DFT results

Ru(0001) (clean surface), reaction [C5H7O2]* + HfCp2Cl2 → Cl* + [C5H7O2]Hf(C5H5)2Cl* (HfCp2Cl2 = dichlorobis(cyclopentadienyl)hafnium) at a full inhibitor layer of acetylacetone (enol) (bound by Hacac → C5H7O2* + ½ H2; 2.5 per nm²), less one molecule per cell,, surface cell area 1.57 nm², p = 10 Pa by transition-state theory on optB88-vdW//r2SCAN+rVV10 (remark: not checked against measurements; with estimated vibrations) -> log10 of the first-order rate constant for reaction of the adsorbed species, in s⁻¹, at 250 °C 6.5
a-Si2N2O surface with 1.7 NH2 nm⁻², 3.4 OH nm⁻² and 3.4 NH nm⁻², reaction aniline → NHPh* + H* (by N-H scission, opening one of the surface's Si-N bonds), surface cell area 1.18 nm², p = 10 Pa by transition-state theory on optB88-vdW//r2SCAN+rVV10 (remark: r2SCAN+rVV10 missed its lab check on sticking probabilities; its edge-sharing tetrahedra may be unusually reactive; one patch of a glass that a learned potential made; the slab has a lower form; with estimated vibrations) -> log10 of the first-order rate constant for reaction of the adsorbed species, in s⁻¹, at 250 °C -3.2
amorphous SiO2 with 4.1 OH/nm², functionalized by O-H* + MoO2Br2 → O-MoO2Br* + HBr, reaction MoO2Br* + H2 → MoHOBr(OH)*, surface cell area 1.45 nm², p = 10 Pa by transition-state theory on optB88-vdW//r2SCAN+rVV10 (remark: not checked against measurements; a lower path may exist; one patch of a glass that a learned potential made; the slab has a lower form; with estimated vibrations) -> log10 of the first-order rate constant for reaction of the adsorbed species, in s⁻¹, at 250 °C -4.6
W(110) (clean surface), reaction [C2H3O2]* + Mo(PhEt)2 → [C2H3O2]Mo(PhEt)* + PhEt (Mo(PhEt)2 = bis(ethylbenzene)molybdenum) at a full inhibitor layer of acetic acid (bound by AcOH → C2H3O2* + ½ H2; 7.4 per nm²), less one molecule per cell,, surface cell area 1.48 nm², p = 10 Pa by transition-state theory on optB88-vdW//r2SCAN+rVV10 (remark: not checked against measurements; from a constrained structure, not a true saddle; the top may be a constrained point on the way into the layer; the true top may be higher; with estimated vibrations) -> log10 of the first-order rate constant for reaction of the adsorbed species, in s⁻¹, at 250 °C -18.3
Cu(111) (clean surface), reaction [C4H9S]* + Hf(NO3)4 → NO3* + [C4H9S]Hf(NO3)3 at a full inhibitor layer of butanethiol (bound by BuSH → C4H9S* + ½ H2; 6.1 per nm²), less one molecule per cell,, surface cell area 1.48 nm², p = 10 Pa by transition-state theory on optB88-vdW//r2SCAN+rVV10 (remark: not checked against measurements; from a constrained structure, not a true saddle; the adsorbed precursor is ionized, so this holds only at about one per cell; the products lie above the transition state; with estimated vibrations) -> log10 of the first-order rate constant for reaction of the adsorbed species, in s⁻¹, at 250 °C -9.4
bare TiN(100), reaction Mo(cht)(CO)3 → MoC10H8O3* (in which its C bonds to the surface's N; Mo(cht)(CO)3 = tricarbonyl(cycloheptatriene)molybdenum), 1.16 nm² cell, gas at 10 Pa by transition-state theory on optB88-vdW//r2SCAN+rVV10 (remark: r2SCAN+rVV10 missed its lab check on sticking probabilities; the adsorbed molecule has a nearly broken bond; with estimated vibrations) -> log10 of the first-order rate constant for reaction of the adsorbed species, in s⁻¹, at 250 °C -0.1
a-Al2O3 with a surface OH coverage of 7.2 per nm², reaction O-[C4H12NSi]* + Mo(NtBu)2(NMe2)2 → O-Mo(NtBu)2(NMe2)* + [C4H12NSi]NMe2 (Mo(NtBu)2(NMe2)2 = bis(tert-butylimido)bis(dimethylamido)molybdenum) at a full inhibitor layer of bis(dimethylamino)dimethylsilane (bound by SiMe2(NMe2)2 + H* → SiC4H12N* + C2H7N; 1.8 per nm²), surface cell area 1.11 nm², p = 10 Pa by transition-state theory on optB88-vdW//r2SCAN+rVV10 (remark: not checked against measurements; a higher saddle may lie on the way; an unconfirmed saddle; crowded by its periodic images; one patch of a glass that a learned potential made; the slab has a lower form; with estimated vibrations) -> log10 of the first-order rate constant for reaction of the adsorbed species, in s⁻¹, at 250 °C -22.6
Mo(110) (clean surface), reaction CF3C2H4SH → C3H4F3S* + H* (by C-H scission), surface cell area 1.12 nm², p = 10 Pa by transition-state theory on optB88-vdW//r2SCAN+rVV10 (remark: r2SCAN+rVV10 missed its lab check on sticking probabilities; with estimated vibrations) -> log10 of the first-order rate constant for reaction of the adsorbed species, in s⁻¹, at 250 °C 6.5
Cu2O(100) with 5.6 bridging OH per nm² (a model of copper's native oxide), carrying the product of O-H* + Ru(PhEt)(Et-chd) → O-Ru(PhEt)(Et-chd·H)*, reaction Ru(PhEt)(Et-chd·H)* + H2 → RuH(PhEt)* + Et-chd·H2, surface cell area 1.43 nm², p = 10 Pa by transition-state theory on optB88-vdW//r2SCAN+rVV10 (remark: not checked against measurements; a lower path may exist; a spin crossing wasn't calculated; an unconfirmed saddle; its electronic state is in doubt; the path was followed in a higher electronic state; the saddle may be that of another motion; with estimated vibrations) -> log10 of the first-order rate constant for reaction of the adsorbed species, in s⁻¹, at 250 °C 2.3
model of the native oxide film on cobalt, wurtzite CoO(0001) with bridging OH at a surface density of 5.7 nm⁻², reaction [C5H7O2]* + Hf(NMe2)4 → NMe2* + [C5H7O2]Hf(NMe2)3* (Hf(NMe2)4 = tetrakis(dimethylamido)hafnium) at a full inhibitor layer of acetylacetone (enol) (bound by Hacac + OH* → C5H7O2* + H2O; 2.8 per nm²), surface cell area 1.40 nm², p = 10 Pa by transition-state theory on rev-vdW-DF2//r2SCAN+rVV10 (remark: not checked against measurements; a higher saddle may lie on the way; an unconfirmed saddle; other bonds change too; this method nearly closes the oxide's gap; with estimated vibrations) -> log10 of the first-order rate constant for reaction of the adsorbed species, in s⁻¹, at 250 °C -22.8
amorphous Si3N4 with 4.3 F and 4.3 NH per nm², reaction RuO4 → RuO4* (with its Ru=O added across a bond of the surface's Si, which opens), 1.16 nm² cell, gas at 10 Pa by transition-state theory on optB88-vdW//r2SCAN+rVV10 (remark: r2SCAN+rVV10 missed its lab check on sticking probabilities; its edge-sharing tetrahedra may be unusually reactive; one patch of a glass that a learned potential made; the slab has a lower form; with estimated vibrations) -> log10 of the first-order rate constant for reaction of the adsorbed species, in s⁻¹, at 250 °C 1.0
Pt(111) (clean surface), reaction MoCp2H2 → MoH(C5H5)2* + H* (MoCp2H2 = bis(cyclopentadienyl)dihydridomolybdenum), surface cell area 1.07 nm², p = 10 Pa by transition-state theory on rev-vdW-DF2//r2SCAN+rVV10 (remark: this method missed its lab check on sticking probabilities; its electronic state is in doubt; the adsorbed molecule has a nearly broken bond; with estimated vibrations) -> log10 of the first-order rate constant for reaction of the adsorbed species, in s⁻¹, at 250 °C 4.8
2×1-reconstructed Si(100) with both atoms of each dimer terminated by one H apiece, reaction SiMe3(NMe2) → SiMe3* + NMe2* (opening one of the surface's Si-Si bonds; SiMe3(NMe2) = (dimethylamino)trimethylsilane), surface cell area 1.18 nm², p = 10 Pa by transition-state theory on ωB97M-V//r2SCAN+rVV10 (remark: r2SCAN+rVV10 missed its lab check on sticking probabilities; with estimated vibrations) -> log10 of the first-order rate constant for reaction of the adsorbed species, in s⁻¹, at 250 °C -9.8
AlN(0001), with NH2 on three in four of the top Al atoms and NH3 on the rest, reaction N-H* + HfCp2Me2 → N-Hf(C5H5)Me2* + CpH (HfCp2Me2 = bis(cyclopentadienyl)dimethylhafnium), 1.00 nm² cell, gas at 10 Pa by transition-state theory on rev-vdW-DF2//r2SCAN+rVV10 (remark: this method missed its lab check on sticking probabilities; crowded by its periodic images; the polar slab has an unscreened field) -> log10 of the first-order rate constant for reaction of the adsorbed species, in s⁻¹, at 250 °C -12.4
a-WO3 with 4.1 OH/nm² (W native oxide model), reaction butanal → butanal* (bound by its C and its O), surface cell area 1.46 nm², p = 10 Pa by transition-state theory on rev-vdW-DF2//r2SCAN+rVV10 (remark: this method missed its lab check on sticking probabilities; a higher saddle may lie on the way; an unconfirmed saddle; from a constrained structure, not a true saddle; one patch of a glass that a learned potential made; with estimated vibrations) -> log10 of the first-order rate constant for reaction of the adsorbed species, in s⁻¹, at 250 °C 1.8
amorphous HfO2 with 6.7 OH per nm², reaction O-H* + Ru(EtCp)(NC4H4) → O-Ru(NC4H4)* + EtCpH (Ru(EtCp)(NC4H4) = (ethylcyclopentadienyl)(pyrrolyl)ruthenium), 1.19 nm² cell, gas at 10 Pa by transition-state theory on rev-vdW-DF2//r2SCAN+rVV10 (remark: this method missed its lab check on sticking probabilities; one patch of a glass that a learned potential made; with estimated vibrations) -> log10 of the first-order rate constant for reaction of the adsorbed species, in s⁻¹, at 250 °C -8.7
hydroxylated monoclinic ZrO2(-111) facet bearing 4.5 bridging OH groups per square nanometer, reaction O-H* + Hf(NMe2)4 → O-Hf(NMe2)3* + HNMe2 (Hf(NMe2)4 = tetrakis(dimethylamido)hafnium) at a full inhibitor layer of butanethiol (bound by BuSH + OH* → C4H9S* + H2O; 3.0 per nm²), surface cell area 1.33 nm², p = 10 Pa by transition-state theory on optB88-vdW//r2SCAN+rVV10 (remark: not checked against measurements; with estimated vibrations) -> log10 of the first-order rate constant for reaction of the adsorbed species, in s⁻¹, at 250 °C -7.2
a-TiO2 with a surface OH coverage of 4.1 per nm², reaction O-[C6H11]* + MoCl5 → O-MoCl4* + [C6H11]Cl at a full inhibitor layer of 3-hexyne (bound by hexyne + H* → C6H11*; 2.7 per nm²), surface cell area 1.46 nm², p = 10 Pa by transition-state theory on HSE06-D3(BJ)//r2SCAN+rVV10 (remark: not checked against measurements; an unconfirmed saddle; one patch of a glass that a learned potential made; with estimated vibrations) -> log10 of the first-order rate constant for reaction of the adsorbed species, in s⁻¹, at 400 °C 0.5
dimerized (100) face of Si0.5Ge0.5 (2×1 reconstruction, every dimer atom singly Cl-terminated), reaction Si2H6 → SiH2(SiH3)* + H* (opening one of the surface's Si-Ge bonds), surface cell area 1.22 nm², p = 10 Pa by transition-state theory on optB88-vdW//r2SCAN+rVV10 (remark: r2SCAN+rVV10 missed its lab check on sticking probabilities; a lower path may exist; a lower, reacted state exists; one random arrangement of the alloy; with estimated vibrations) -> log10 of the first-order rate constant for reaction of the adsorbed species, in s⁻¹, at 250 °C -5.5
a-MoO3 surface (4.1 OH nm⁻²) representing the native oxide of molybdenum, reaction aniline → NHPh* + H* (by N-H scission), surface cell area 1.46 nm², p = 10 Pa by transition-state theory on HSE06-D3(BJ)//r2SCAN+rVV10 (remark: r2SCAN+rVV10 missed its lab check on sticking probabilities; a spin crossing wasn't calculated; an electron probably moves on adsorption; its electronic state is in doubt; one patch of a glass that a learned potential made; the adsorbed molecule is an ion; the path was followed in a higher electronic state; with estimated vibrations) -> log10 of the first-order rate constant for reaction of the adsorbed species, in s⁻¹, at 250 °C -3.5
pristine NiAl(110), reaction HfCl4 → HfCl3* + Cl* at a full inhibitor layer of aniline (bound by aniline → C6H6N* + ½ H2; 4.3 per nm²), less one molecule per cell,, surface cell area 0.92 nm², p = 10 Pa by transition-state theory on rev-vdW-DF2//r2SCAN+rVV10 (remark: not checked against measurements; from a constrained structure, not a true saddle; the top may be a constrained point on the way into the layer; with estimated vibrations) -> log10 of the first-order rate constant for reaction of the adsorbed species, in s⁻¹, at 250 °C 6.6